We ran LAK on a neutral C vacancy (next to 1 Nb and 3 Si) in NbSiC2 [R3m] (28-atom cell) and found that its average DOS within approximately ±0.4 eV of the Fermi level is 0.358 states/eV per atom.